DFT results

| Compound | Symmetry | System | Functional | Remark | Surface energy γ [J/m^2] |
|---|---|---|---|---|---|
| Zn3SeTe2 | Cc | (010) surface, 6.3 Å film | PET-OMat-S (machine-learned potential) | - | 0.27 |
| Ta3W2Mo2 | P-1 | (010) surface, 11.9 Å film | r2SCAN+rVV10 | - | 3.71 |
| EuRhSi3 | I4mm | (100) surface, 4.2 Å film | MACE-MPA-0 (machine-learned potential) | - | 1.04 |
| VPtGa | I4mm | (100) surface, 9.7 Å film | hybrid DFT (HSE06) | doubtful: it includes the strain energy of another functional's geometry | 2.03 |
| Fe2Hf3Si4 | C2/m | (010) surface, 7.8 Å film | HSEsol | doubtful: it includes the strain energy of another functional's geometry | 1.71 |
| intermetallic RuRh3 | P63/mmc | (10-10)-oriented surface, 9.3 Å slab | HISS | doubtful: it includes the strain energy of another functional's geometry | 2.38 |
| FeCoAl2 | Fm-3m | (110) surface, 4.0 Å film | DFT (r2SCAN) | doubtful: it includes the strain energy of another functional's geometry | 1.98 |
| calcium zinc germanide Ca5Zn4Ge | P4/mmm | (110)-oriented surface, 7.6 Å slab | DFT (LDA) | doubtful: it includes the strain energy of another functional's geometry | 1.00 |